First-principles data

formula; space group; case; functional; D(E) averaged from about 0.4 eV below to about 0.4 eV above EF [states/eV per atom]
Ba2AuIn3Al4; P-4m2; neutral indium on the aluminum site (site 2 of 3), 30-site supercell; r2SCAN+D4; 0.340
CaAl4; I4/mmm; substitutional scandium impurity at the calcium site, sublattice concentration 1/9; r2SCAN+SOC; 0.360
ordered Ba0.5Ca0.5PtGa; P-3m1; neutral calcium on the gallium site, 24-site supercell; DFT-HSE06; 0.491
BaZn3Ga; I4mm; -; DFT-r2SCAN; 0.519